DFT results

formula, symmetry, system, method, remark, maximum site-projected spin moment [μ_B]
MoTe8V2W, P3m1, -, r²SCAN+rVV10, -, 1.249
lime (CaO), -, "Ir_{Ca}, sublattice concentration 1/16", GGA-PBEsol, "doubtful: differences from other cells or methods may come from unequal k-meshes, smearings or other settings", 0.613
CrSe8V3, R-3m, -, HISS, -, 3.097
CoLaNiP2, I-4m2, "(100) surface, 5.7 Å thick", GGA-PBEsol, doubtful, 0.000